Relaxed structures from a DFT study of Mg on C's site next to O on C's site in C (Fd-3m)

They can include metastable forms and reference structures, such as a clean host or a free molecule. Learned potentials proposed many of the starting structures, and made any amorphous part.

A periodic cell (C254MgO, net moment 2 μB), relaxed in DD-r2SCAN (17.3% exact exchange):
256
Lattice="-7.0913 7.0913 7.0913 7.0913 -7.0913 7.0913 7.0913 7.0913 -7.0913" pbc="T T T"
C 5.311 7.095 -5.311
C 7.955 6.045 -4.401
C 6.165 8.003 -4.401
C 5.317 5.313 -3.549
C 8.86 5.255 -3.508
C 5.284 8.86 -3.509
C 4.433 4.432 -2.661
C 6.214 6.197 -2.667
C 7.977 4.398 -2.635
C 4.414 7.978 -2.642
C 7.09 1.767 -1.768
C 10.637 1.769 -1.768
C 5.325 3.546 -1.775
C 8.864 3.528 -1.76
C 3.549 5.325 -1.778
C 7.095 5.312 -1.77
C 5.322 7.092 -1.776
C 3.535 8.857 -1.764
C 6.202 0.885 -0.881
C 9.75 0.885 -0.882
C 4.443 2.665 -0.893
C 7.978 2.65 -0.879
C 2.665 4.448 -0.896
C 6.208 4.433 -0.886
C 9.749 4.429 -0.885
C 4.439 6.207 -0.89
C 2.654 7.974 -0.883
C 4.431 9.742 -0.885
C 2.659 11.492 -0.905
C 1.918 1.916 -0.179
C 3.526 0.001 0.018
C 7.089 0.002 0.005
C 10.635 0.001 0.004
C 5.316 1.774 0.001
C 8.863 1.77 0.005
C 0.002 3.549 0.003
C 7.093 3.544 0.001
C 3.575 3.582 -0.004
C 1.773 5.324 -0.003
C 5.33 5.329 -0.001
C 0 7.09 0.001
C 3.548 7.09 -0.001
C 1.77 8.854 0
C 5.322 8.859 -0.001
C 3.549 10.617 -0.002
C 1.77 12.35 -0.028
C 6.203 -0.887 0.889
C 9.749 -0.884 0.89
C 4.425 0.888 0.898
C 7.976 0.887 0.889
C 11.521 0.888 0.889
C 2.688 2.703 0.851
C 6.206 2.662 0.888
C 9.748 2.66 0.888
C 0.883 4.439 0.884
C 7.978 4.433 0.886
C 4.451 4.454 0.882
C 2.66 6.206 0.885
C 6.212 6.211 0.885
C 0.886 7.972 0.887
C 4.435 7.973 0.886
C 2.661 9.735 0.886
C 0.878 11.483 0.879
Mg 1.132 0.922 1.133
C 7.09 -1.773 1.773
C 10.634 -1.773 1.773
O 1.827 -0.478 1.828
C 5.316 0 1.774
C 8.862 0.002 1.773
C 3.568 1.815 1.773
C 7.091 1.773 1.773
C 10.633 1.775 1.776
C 8.863 3.546 1.773
C 1.766 3.559 1.767
C 5.334 3.566 1.772
C -0.004 5.324 1.774
C 3.549 5.325 1.771
C 7.097 5.324 1.772
C 1.772 7.09 1.773
C 5.322 7.092 1.773
C 0 8.854 1.771
C 3.548 8.855 1.774
C 1.773 10.611 1.774
C -0.029 12.35 1.771
C -0.18 1.916 1.919
C 9.749 -2.657 2.656
C 4.428 -0.886 2.653
C 7.977 -0.882 2.655
C 11.52 -0.887 2.66
C 6.204 0.888 2.66
C 9.748 0.886 2.659
C 0.851 2.703 2.689
C 4.457 2.694 2.659
C 7.977 2.657 2.657
C 11.511 2.665 2.666
C -0.897 4.448 2.665
C 2.658 4.44 2.658
C 6.214 4.441 2.658
C 9.746 4.434 2.659
C 0.884 6.206 2.661
C 4.433 6.208 2.659
C -0.884 7.974 2.655
C 2.659 7.972 2.66
C 0.885 9.735 2.662
C 4.438 9.738 2.661
C -0.906 11.492 2.66
C 2.667 11.484 2.668
C 2.804 1.076 2.805
C 7.092 -3.543 3.543
C 5.315 -1.773 3.546
C 8.862 -1.764 3.536
C 0.017 0.001 3.527
C 7.089 0 3.544
C 10.632 0.001 3.548
C 5.325 1.78 3.547
C 8.862 1.769 3.543
C 7.094 3.544 3.541
C 10.629 3.546 3.548
C 3.549 3.563 3.55
C -1.779 5.325 3.55
C 1.771 5.325 3.55
C 5.321 5.323 3.545
C -0.002 7.09 3.549
C 3.544 7.091 3.545
C -1.765 8.857 3.536
C 1.773 8.855 3.549
C 3.552 0.02 3.553
C 1.772 1.815 3.569
C -0.005 3.582 3.576
C -0.003 10.617 3.55
C 3.551 10.618 3.552
C 6.208 -4.433 4.433
C 4.432 -2.663 4.433
C 7.98 -2.642 4.414
C 2.652 -0.886 4.429
C 6.203 -0.885 4.432
C 9.749 -0.883 4.428
C 0.897 0.888 4.426
C 4.448 0.889 4.449
C 7.976 0.884 4.43
C -0.894 2.665 4.444
C 6.208 2.66 4.432
C 9.746 2.651 4.43
C -2.662 4.432 4.434
C 4.434 4.441 4.435
C 7.979 4.423 4.423
C -0.891 6.207 4.44
C 2.658 6.208 4.434
C 6.206 6.206 4.43
C -2.643 7.978 4.415
C 0.885 7.973 4.436
C 4.428 7.976 4.429
C -0.886 9.742 4.432
C 2.66 9.738 4.439
C 2.658 2.694 4.458
C 0.881 4.454 4.452
C 7.1 -5.314 5.317
C 5.32 -3.547 5.321
C 8.861 -3.513 5.286
C 3.545 -1.773 5.316
C 7.09 -1.77 5.315
C 1.773 0 5.317
C 5.324 0.001 5.325
C 8.862 -0.001 5.317
C 0 1.774 5.317
C 3.546 1.78 5.326
C 7.091 1.768 5.317
C -1.776 3.546 5.326
C 5.317 3.544 5.318
C 8.862 3.528 5.308
C 1.771 3.566 5.335
C -3.55 5.313 5.318
C -0.002 5.329 5.331
C 3.544 5.323 5.322
C 7.092 5.301 5.302
C -5.312 7.095 5.312
C -1.777 7.092 5.323
C 1.772 7.092 5.323
C 5.307 7.093 5.308
C -3.51 8.86 5.285
C 4.432 -4.433 6.209
C 8 -4.4 6.172
C 6.206 -2.659 6.207
C 0.888 -0.887 6.204
C 4.431 -0.885 6.204
C 7.976 -0.885 6.203
C -0.882 0.885 6.203
C 2.659 0.888 6.205
C 6.207 0.883 6.208
C 7.975 2.647 6.201
C 0.887 2.662 6.207
C 4.431 2.66 6.209
C -0.887 4.433 6.209
C 2.657 4.441 6.215
C 6.203 4.424 6.204
C -2.668 6.197 6.215
C 0.884 6.211 6.213
C 4.429 6.206 6.207
C 7.98 6.191 6.194
C -4.402 8.003 6.166
C 6.203 7.977 6.204
C 6.99 6.985 6.991
C 5.316 -5.314 7.101
C 3.542 -3.543 7.093
C 1.772 -1.773 7.091
C 5.314 -1.77 7.091
C 0.004 0.002 7.09
C 3.543 0 7.09
C 1.772 1.773 7.092
C 5.316 1.768 7.092
C 0 3.544 7.094
C 3.54 3.544 7.094
C 7.085 3.525 7.085
C -1.771 5.312 7.096
C 1.772 5.324 7.098
C 5.301 5.301 7.093
C 6.171 -4.4 8.001
C 4.413 -2.642 7.981
C 2.654 -0.882 7.978
C 6.202 -0.885 7.977
C 0.888 0.887 7.977
C 4.429 0.884 7.977
C 6.2 2.647 7.976
C -0.879 2.65 7.978
C 2.656 2.657 7.978
C -2.636 4.398 7.978
C 0.886 4.433 7.979
C 4.422 4.423 7.98
C -4.402 6.045 7.955
C 6.193 6.191 7.981
C 5.285 -3.513 8.862
C 3.535 -1.764 8.863
C 1.772 0.002 8.863
C 5.316 -0.001 8.863
C 0.004 1.77 8.864
C 3.542 1.769 8.863
C -1.76 3.528 8.865
C 1.772 3.546 8.864
C 5.307 3.528 8.863
C -3.509 5.255 8.861
C 0.889 -0.884 9.75
C 2.658 0.886 9.749
C 0.887 2.66 9.749
C 4.429 2.651 9.747
C -0.886 4.429 9.749
C 4.427 -0.883 9.75
C -0.883 0.885 9.751
C 1.772 -1.773 10.635
C 0.003 0.001 10.636
C 3.547 0.001 10.633
C -1.769 1.769 10.638
C 1.775 1.775 10.634
C 3.547 3.546 10.63
C 2.659 -0.887 11.521
C 0.888 0.888 11.522
C 2.665 2.665 11.511

A periodic cell (C254MgO, charge -1, net moment 1 μB), relaxed in DD-r2SCAN (17.3% exact exchange):
256
Lattice="-7.0913 7.0913 7.0913 7.0913 -7.0913 7.0913 7.0913 7.0913 -7.0913" pbc="T T T"
C 7.955 6.057 -4.413
C 5.317 5.313 -3.551
C 8.858 5.259 -3.515
C 5.289 8.858 -3.514
C 4.433 4.432 -2.662
C 6.215 6.199 -2.67
C 7.976 4.4 -2.639
C 4.416 7.979 -2.645
C 7.089 1.768 -1.768
C 5.324 3.546 -1.775
C 8.863 3.529 -1.762
C 3.549 5.326 -1.778
C 7.095 5.313 -1.772
C 5.323 7.093 -1.778
C 3.536 8.857 -1.766
C 2.681 0.915 -0.912
C 6.2 0.886 -0.88
C 9.75 0.884 -0.882
C 0.914 2.686 -0.906
C 4.442 2.667 -0.891
C 7.977 2.651 -0.88
C 2.666 4.448 -0.894
C 6.209 4.434 -0.887
C 9.749 4.429 -0.886
C 4.44 6.209 -0.891
C 2.655 7.974 -0.884
C 4.431 9.742 -0.885
C 2.656 11.494 -0.903
C 1.933 1.931 -0.146
C 3.521 0.003 0.02
C 7.088 0.003 0.006
C 10.636 -0.001 0.003
C 5.314 1.775 0.002
C 8.863 1.77 0.004
C 0.004 3.548 0.006
C 7.093 3.545 0
C 3.581 3.59 0.002
C 1.774 5.324 -0.002
C 5.332 5.333 -0.001
C -0.001 7.089 0
C 3.548 7.091 -0.002
C 1.77 8.854 -0.001
C 5.321 8.859 -0.001
C 3.547 10.618 -0.003
C 1.76 12.352 -0.031
C 6.201 -0.886 0.889
C 9.749 -0.885 0.889
C 4.422 0.89 0.899
C 7.976 0.886 0.888
C 11.526 0.886 0.888
C -0.907 2.686 0.916
C 2.697 2.713 0.855
C 6.206 2.662 0.888
C 9.75 2.659 0.887
C 0.885 4.439 0.887
C 7.979 4.432 0.886
C 4.455 4.46 0.881
C 2.66 6.207 0.885
C 6.214 6.212 0.884
C 0.885 7.972 0.886
C 4.435 7.974 0.885
C 2.66 9.735 0.885
C 0.875 11.484 0.877
Mg 1.029 0.863 1.031
C 7.088 -1.773 1.774
O 1.837 -0.445 1.838
C 5.314 0.001 1.774
C 8.862 0.002 1.772
C 12.409 -0.001 1.77
C 3.567 1.821 1.775
C 7.091 1.772 1.771
C 10.636 1.773 1.774
C 8.864 3.544 1.771
C 1.771 3.563 1.772
C 5.335 3.567 1.771
C -0.004 5.324 1.775
C 3.55 5.328 1.772
C 7.097 5.324 1.772
C 1.771 7.09 1.772
C 5.322 7.092 1.773
C -0.002 8.854 1.771
C 3.547 8.856 1.773
C 1.771 10.611 1.772
C -0.033 12.352 1.762
C -0.148 1.931 1.934
C 9.748 -2.658 2.657
C 4.425 -0.884 2.652
C 7.976 -0.883 2.655
C 11.524 -0.886 2.656
C -0.913 0.915 2.683
C 6.203 0.887 2.659
C 9.749 0.885 2.657
C 0.853 2.713 2.698
C 4.458 2.695 2.658
C 7.976 2.654 2.654
C 11.514 2.663 2.664
C -0.895 4.448 2.667
C 2.658 4.444 2.66
C 6.214 4.439 2.656
C 9.747 4.433 2.659
C 0.883 6.207 2.662
C 4.432 6.208 2.658
C -0.886 7.974 2.656
C 2.656 7.972 2.658
C 0.884 9.735 2.661
C 4.437 9.739 2.662
C -0.905 11.494 2.657
C 2.664 11.486 2.666
C 2.804 1.085 2.805
C 7.091 -3.544 3.546
C 5.313 -1.773 3.545
C 8.861 -1.765 3.537
C 0.018 0.003 3.522
C 7.089 -0.001 3.544
C 10.634 0 3.546
C 5.325 1.78 3.546
C 8.862 1.768 3.542
C 7.094 3.538 3.536
C 10.631 3.545 3.547
C 5.32 5.322 3.543
C 8.862 5.315 3.543
C -0.004 7.091 3.549
C 3.541 7.093 3.542
C -1.767 8.857 3.538
C 1.772 8.856 3.549
C 5.321 8.859 3.548
C -0.005 10.618 3.549
C 3.551 0.026 3.552
C 1.774 1.821 3.569
C 0.001 3.59 3.582
C 3.549 3.565 3.55
C -1.779 5.326 3.55
C 1.77 5.328 3.552
C 3.55 10.619 3.552
C 6.21 -4.437 4.438
C 4.432 -2.664 4.433
C 7.98 -2.643 4.416
C 2.651 -0.884 4.426
C 6.203 -0.886 4.432
C 9.75 -0.883 4.427
C 0.898 0.89 4.423
C 4.447 0.889 4.449
C 7.976 0.883 4.429
C -0.892 2.667 4.443
C 6.207 2.657 4.43
C 9.746 2.65 4.429
C -2.663 4.432 4.434
C 4.433 4.439 4.434
C 7.974 4.413 4.415
C -0.893 6.209 4.441
C 2.656 6.208 4.434
C 6.203 6.201 4.426
C -2.646 7.979 4.418
C 0.884 7.974 4.436
C 4.423 7.972 4.425
C -0.887 9.742 4.432
C 2.66 9.739 4.439
C 2.657 2.695 4.459
C 0.88 4.46 4.457
C 7.099 -5.323 5.327
C 5.321 -3.549 5.323
C 8.859 -3.516 5.292
C 3.544 -1.773 5.314
C 7.09 -1.771 5.316
C 1.772 0.001 5.315
C 5.324 0.001 5.325
C 8.862 -0.002 5.316
C 0 1.775 5.316
C 3.545 1.78 5.326
C 7.09 1.766 5.316
C -1.777 3.546 5.325
C 5.315 3.54 5.316
C 8.86 3.527 5.306
C 1.77 3.567 5.337
C -3.553 5.313 5.319
C -0.002 5.333 5.334
C 3.542 5.322 5.322
C 7.094 5.286 5.291
C -1.779 7.093 5.324
C 1.771 7.092 5.324
C 5.302 7.095 5.303
C -3.516 8.858 5.291
C 3.547 8.859 5.322
C 4.437 -4.437 6.211
C 6.207 -2.661 6.208
C 0.888 -0.886 6.203
C 4.431 -0.886 6.204
C 7.976 -0.886 6.203
C -0.882 0.886 6.201
C 2.658 0.887 6.205
C 6.206 0.883 6.208
C 7.974 2.646 6.2
C 0.886 2.662 6.207
C 4.428 2.657 6.208
C -0.889 4.434 6.21
C 2.655 4.439 6.215
C 6.198 4.417 6.199
C -2.672 6.199 6.217
C 0.883 6.212 6.215
C 4.425 6.201 6.204
C 7.951 6.17 6.179
C 6.197 7.95 6.199
C 6.986 6.959 6.988
C 5.326 -5.323 7.101
C 3.545 -3.544 7.092
C 1.772 -1.773 7.09
C 5.314 -1.771 7.091
C 0.004 0.003 7.09
C 3.542 -0.001 7.09
C 1.769 1.772 7.092
C 5.314 1.766 7.092
C -0.001 3.545 7.094
C 3.534 3.538 7.096
C 7.082 3.523 7.083
C -1.774 5.313 7.096
C 1.77 5.324 7.099
C 5.289 5.287 7.096
C 4.415 -2.643 7.982
C 2.653 -0.883 7.978
C 6.202 -0.886 7.978
C 0.887 0.886 7.977
C 4.428 0.883 7.977
C 6.198 2.646 7.976
C -0.881 2.651 7.979
C 2.652 2.654 7.978
C -2.641 4.4 7.978
C 0.884 4.432 7.98
C 4.413 4.413 7.976
C -4.414 6.057 7.957
C 6.178 6.17 7.952
C 5.291 -3.516 8.861
C 3.535 -1.765 8.863
C 1.771 0.002 8.864
C 5.315 -0.002 8.863
C 0.002 1.77 8.865
C 3.54 1.768 8.864
C -1.763 3.529 8.865
C 1.77 3.544 8.865
C 5.305 3.527 8.862
C -3.516 5.259 8.859
C 3.542 5.315 8.864
C 4.427 2.65 9.748
C 0.888 -0.885 9.75
C 4.426 -0.883 9.751
C -0.884 0.884 9.752
C 2.656 0.885 9.751
C 0.885 2.659 9.751
C -0.888 4.429 9.751
C 0.001 -0.001 10.638
C 3.544 0 10.636
C 1.773 1.773 10.637
C 3.545 3.545 10.632
C 2.655 -0.886 11.525
C 0.886 0.886 11.527
C 2.662 2.663 11.515
C 1.769 -0.001 12.411

A periodic cell (C254MgO, charge -2), relaxed in DD-r2SCAN (17.3% exact exchange):
256
Lattice="-7.0913 7.0913 7.0913 7.0913 -7.0913 7.0913 7.0913 7.0913 -7.0913" pbc="T T T"
C 5.324 7.09 -5.32
C 7.949 6.009 -4.422
C 4.435 6.205 -4.435
C 5.317 5.309 -3.552
C 8.856 5.245 -3.51
C 5.296 8.857 -3.517
C 4.432 4.432 -2.661
C 6.221 6.198 -2.677
C 7.976 4.392 -2.636
C 4.42 7.978 -2.648
C 7.087 1.765 -1.766
C 10.641 1.766 -1.766
C 5.323 3.545 -1.774
C 8.863 3.524 -1.759
C 3.549 5.326 -1.779
C 7.096 5.311 -1.774
C 5.327 7.092 -1.781
C 3.538 8.854 -1.769
C 2.674 0.916 -0.902
C 6.197 0.886 -0.877
C 9.753 0.884 -0.88
C 7.978 2.649 -0.877
C 0.914 2.689 -0.903
C 4.441 2.668 -0.888
C 6.209 4.434 -0.887
C 9.749 4.429 -0.888
C 2.666 4.451 -0.895
C 4.442 6.209 -0.893
C 2.655 7.972 -0.886
C 4.433 9.738 -0.887
C 2.656 11.476 -0.916
C 1.921 1.935 -0.147
C 1.768 12.321 -0.051
C 3.51 0.001 0.032
C 7.086 0.003 0.008
C 10.64 0 0.006
C 5.311 1.776 0.006
C 8.864 1.768 0.006
C 7.093 3.544 0.001
C 0.004 3.55 0.005
C 3.58 3.593 0.002
C 1.773 5.326 -0.003
C 5.333 5.334 -0.001
C 3.55 7.09 -0.003
C 1.77 8.85 -0.002
C 5.324 8.857 -0.003
C 3.549 10.61 -0.007
C 6.197 -0.885 0.891
C 9.75 -0.883 0.892
C 4.414 0.898 0.907
C 7.975 0.887 0.89
C 11.53 0.886 0.89
C -0.905 2.689 0.915
C 2.7 2.719 0.852
C 6.205 2.665 0.889
C 9.751 2.659 0.888
C 0.885 4.442 0.887
C 7.98 4.433 0.885
C 4.457 4.463 0.882
C 2.661 6.208 0.885
C 6.216 6.213 0.884
C 0.884 7.969 0.885
C 4.437 7.972 0.885
C 2.66 9.729 0.884
C 0.87 11.465 0.871
Mg 1.184 0.897 1.186
C 7.086 -1.772 1.774
O 1.755 -0.611 1.756
C 5.306 0.003 1.774
C 8.862 0.002 1.773
C 3.566 1.835 1.796
C 7.089 1.772 1.772
C 10.638 1.773 1.774
C 8.864 3.545 1.771
C 1.77 3.567 1.772
C 5.341 3.575 1.775
C -0.005 5.326 1.775
C 3.552 5.33 1.773
C 7.101 5.327 1.773
C 1.772 7.09 1.773
C 5.325 7.092 1.774
C -0.004 8.85 1.771
C 3.549 8.852 1.774
C 1.77 10.602 1.771
C -0.053 12.321 1.769
C -0.149 1.935 1.922
C 4.412 -0.883 2.648
C 9.749 -2.658 2.657
C 7.975 -0.882 2.654
C -0.904 0.916 2.675
C 6.199 0.888 2.659
C 9.75 0.885 2.656
C 2.739 1.075 2.741
C 0.851 2.719 2.702
C 4.461 2.704 2.652
C 7.976 2.655 2.654
C 11.517 2.663 2.663
C 2.659 4.446 2.661
C 6.218 4.445 2.656
C 9.747 4.433 2.659
C -0.896 4.451 2.668
C 0.883 6.208 2.663
C 4.435 6.209 2.66
C -0.888 7.972 2.657
C 2.659 7.971 2.66
C 0.883 9.729 2.662
C 4.439 9.735 2.663
C -0.917 11.476 2.657
C 2.666 11.475 2.668
C 7.091 -3.544 3.547
C 5.307 -1.771 3.542
C 8.86 -1.764 3.536
C 0.031 0.001 3.511
C 3.519 0.045 3.52
C 7.085 0 3.541
C 10.636 0 3.545
C 5.318 1.782 3.542
C 8.863 1.765 3.539
C 7.094 3.54 3.537
C 10.632 3.543 3.545
C 5.324 5.325 3.547
C 8.863 5.315 3.545
C 3.546 7.092 3.547
C -1.77 8.854 3.54
C 1.794 1.835 3.567
C 0 3.593 3.581
C 3.55 3.569 3.552
C -1.78 5.326 3.55
C 1.771 5.33 3.553
C -0.005 7.09 3.551
C 1.772 8.852 3.551
C -0.008 10.61 3.551
C 3.551 10.613 3.552
C 6.211 -4.437 4.441
C 9.752 -4.428 4.427
C 4.431 -2.664 4.432
C 7.98 -2.642 4.416
C 2.646 -0.883 4.413
C 6.198 -0.885 4.429
C 9.75 -0.883 4.426
C 0.906 0.898 4.415
C 4.431 0.886 4.432
C 7.974 0.881 4.427
C 9.746 2.645 4.424
C -0.89 2.668 4.442
C 6.204 2.656 4.428
C -2.662 4.432 4.434
C 4.433 4.442 4.435
C 7.975 4.414 4.418
C -4.437 6.205 4.436
C -0.895 6.209 4.444
C 2.659 6.209 4.437
C 6.207 6.202 4.433
C -2.649 7.978 4.422
C 0.884 7.972 4.439
C 4.431 7.971 4.433
C -0.888 9.738 4.435
C 2.662 9.735 4.441
C 2.651 2.704 4.462
C 0.88 4.463 4.459
C 7.103 -5.321 5.333
C 5.321 -3.549 5.323
C 8.858 -3.513 5.293
C 3.541 -1.771 5.308
C 7.087 -1.769 5.313
C 1.772 0.003 5.308
C 5.316 0.004 5.318
C 8.861 -0.002 5.315
C 0.005 1.776 5.313
C 3.54 1.782 5.32
C 7.088 1.764 5.313
C -1.775 3.545 5.324
C 5.315 3.541 5.317
C 8.861 3.517 5.299
C 1.773 3.575 5.342
C -3.553 5.309 5.318
C -0.003 5.334 5.335
C 3.545 5.325 5.325
C 7.096 5.292 5.301
C -5.321 7.09 5.326
C -1.783 7.092 5.329
C 1.772 7.092 5.326
C 5.315 7.095 5.316
C -3.519 8.857 5.297
C 4.439 -4.437 6.213
C 6.206 -2.659 6.208
C 0.889 -0.885 6.199
C 4.428 -0.885 6.199
C 7.975 -0.885 6.202
C -0.878 0.886 6.199
C 2.657 0.888 6.2
C 6.202 0.88 6.203
C 7.973 2.639 6.196
C 0.888 2.665 6.207
C 4.427 2.656 6.205
C -0.889 4.434 6.211
C 2.655 4.445 6.22
C 6.199 4.417 6.201
C -2.678 6.198 6.223
C 0.882 6.213 6.218
C 4.431 6.202 6.209
C 7.96 6.176 6.195
C 6.218 7.953 6.219
C 7.039 6.997 7.041
C 5.332 -5.321 7.104
C 3.545 -3.544 7.092
C 1.773 -1.772 7.088
C 5.312 -1.769 7.089
C 0.006 0.003 7.088
C 3.54 0 7.087
C 7.088 -0.002 7.09
C 1.77 1.772 7.09
C 5.311 1.764 7.089
C 0 3.544 7.095
C 3.536 3.54 7.096
C 7.08 3.513 7.081
C -1.775 5.311 7.098
C 1.772 5.327 7.102
C 5.299 5.292 7.098
C 4.414 -2.642 7.981
C 2.653 -0.882 7.977
C 6.2 -0.885 7.977
C 0.889 0.887 7.977
C 4.425 0.881 7.975
C -0.879 2.649 7.979
C 6.194 2.639 7.974
C 2.652 2.655 7.978
C -2.638 4.392 7.978
C 0.884 4.433 7.982
C 4.417 4.414 7.976
C -4.423 6.009 7.951
C 6.194 6.176 7.962
C 5.291 -3.513 8.859
C 3.534 -1.764 8.862
C 1.771 0.002 8.864
C 5.313 -0.002 8.863
C 0.004 1.768 8.865
C 3.537 1.765 8.864
C -1.761 3.524 8.864
C 1.77 3.545 8.865
C 5.297 3.517 8.863
C -3.511 5.245 8.858
C 3.543 5.315 8.865
C 4.422 2.645 9.748
C 0.89 -0.883 9.752
C 4.424 -0.883 9.752
C -0.881 0.884 9.754
C 2.655 0.885 9.752
C 0.886 2.659 9.753
C -0.89 4.429 9.751
C 0.004 0 10.641
C 3.543 0 10.638
C -1.767 1.766 10.643
C 1.772 1.773 10.64
C 3.544 3.543 10.634
C 0.888 0.886 11.532
